Computed values

Ag6Cr2O8BrCl [P4mm, No. 99] | PBEsol+U (remark: doubtful: the cell and its end members may not have kept one structure) | alloy formation enthalpy from the P4/nmm parent compounds Ag3CrO4Cl and Ag3CrO4Br: 0.590 meV per atom